An ordered monolayer of the phosphonic acid C12H27O3P (R-PO(OH)2 → RPO3H* + ½ H2, R = dodecyl) on bare ZrN(100) was studied in BEEF-vdW on rev-vdW-DF2 geometries (remark: this kind of calculation missed its lab check), where its most favourable monolayer density in terms of energy per molecule (of 3.18, 3.82 and 4.77) equals 3.18 molecules/nm².
Within r2SCAN+rVV10 on rev-vdW-DF2 geometries, an ordered monolayer of the thiol C6H6S (R-SH → RS* + H*, R = phenyl, H* on a surface anion) on unpassivated (110) face of rutile-structured TiO2 (remark: this kind of calculation missed its lab check; sensitive to the slab's thickness; at one density or more, not every molecule is bonded to the surface; at one density or more, protons moved, so the layer isn't quite the equation's product) is found to have a most favourable monolayer density in terms of energy per molecule (of 2.61, 3.49 and 5.23) of 2.61 molecules/nm².